1. VOBr2 in Immm: LDA+U net magnetic moment μ 0.25 Bohr magnetons per atom
2. FeSb2O6 in P42/mnm, (100) surface, 4.7 Å film: HISS net magnetic moment μ 0.44 Bohr magnetons per atom
3. hexagonal Ho2O3: TASK (remark: not the ground state) net magnetic moment μ 1.60 Bohr magnetons per atom
4. FeCoGa in I4mm: BEEF-vdW net magnetic moment μ 1.16 Bohr magnetons per atom
5. FrCrSe2 in R-3m, (11-20) surface, 3.9 Å film: optB86b-vdW+U net magnetic moment μ 0.75 Bohr magnetons per atom
6. (101) MnGaSi surface in I4/mmm, 8.7 Å thick: DFT (LDA) net magnetic moment μ 0.39 Bohr magnetons per atom
7. Fe7Ga3 in C2/m: DFT (r2SCAN) net magnetic moment μ 1.73 Bohr magnetons per atom
8. IrIn2BiO8 in Cmmm: DFT (PBEsol) (remark: not the ground state) net magnetic moment μ 0.13 Bohr magnetons per atom
9. (010) Cs2K2OsO4 surface in C2/m, 12.8 Å thick: DFT (PBEsol) net magnetic moment μ 0.22 Bohr magnetons per atom
10. Co5Cu3Al2 in Pm: DFT (PBEsol) net magnetic moment μ 0.65 Bohr magnetons per atom
11. (101) Co5Ga4Al surface in P4/mmm, 8.3 Å thick: DFT (PBEsol) net magnetic moment μ 0.20 Bohr magnetons per atom
12. FeCo2Pd2 in P-1: DFT (r2SCAN) net magnetic moment μ 1.46 Bohr magnetons per atom
13. Co4Ni in Immm: rVV10 net magnetic moment μ 1.40 Bohr magnetons per atom
14. NpAsS in P4/nmm, (100) surface, 9.5 Å film: DFT (LDA) net magnetic moment μ 1.18 Bohr magnetons per atom
15. MoVPt2Se8 in P2, two-dimensional structure, layer count 1: hybrid DFT (HSE06) (remark: doubtful) net magnetic moment μ 0.08 Bohr magnetons per atom
16. Co3Cu3Ni2 in P2/m: DFT (r2SCAN) net magnetic moment μ 0.84 Bohr magnetons per atom
17. TaMn2S6 in C2/m, sheet, 1 layer: v2-sregTM (remark: doubtful: the k-mesh, or the interpolation on it, may be too coarse) net magnetic moment μ 0.58 Bohr magnetons per atom
18. NiCu in I41/amd, (001) surface, 5.2 Å film: hybrid DFT (HSE06) net magnetic moment μ 0.40 Bohr magnetons per atom
19. Ni5Ge in C2/m, (100) surface, 14.7 Å film: hybrid DFT (HSE06) (remark: doubtful: the run may have ended in a false, metastable or unconverged electronic or spin state) net magnetic moment μ 0.55 Bohr magnetons per atom
20. PdPt3Ni6 in Pm: DFT (PBEsol) net magnetic moment μ 0.53 Bohr magnetons per atom
21. MgVN2 in R-3m: r²SCAN+D3(BJ)-ATM net magnetic moment μ 0.24 Bohr magnetons per atom
22. RuCo2Ni2 in C2/m: DFT (r2SCAN) net magnetic moment μ 1.12 Bohr magnetons per atom
23. L12 TiCo3 in Pm-3m, (311) surface, 5.3 Å film: DFT (r2SCAN) (remark: doubtful) net magnetic moment μ 0.92 Bohr magnetons per atom
24. (100) MnFe2Ni3 surface in P4/nmm, 7.0 Å thick: DFT (LDA) net magnetic moment μ 1.76 Bohr magnetons per atom